DFT results

compound	system	method	remark	segregation energy from a substitutional site in bulk Ru (negative if bound) (most stable site) [eV]
Al impurity at the (10-11) symmetric tilt boundary with [1-210] tilt axis in hexagonal close-packed Ru	area per solute atom of 0.66 nm²	DFT (r2SCAN)	this method missed its lab check	-0.51